Computed values

monoclinic ZnBH5 (C2/c) by HSE06 => average volume per atom 8.5 Å³ per atom
rhombohedral RbLi2YCl6 (R-3) by PBEsol => average volume per atom 28.3 Å³ per atom
trigonal LaLuAl2O6 (P-3m1) by r2SCAN => average volume per atom 12.4 Å³ per atom
tetragonal Hf2FePtSb2 (I-42d) by PBEsol => average volume per atom 19.5 Å³ per atom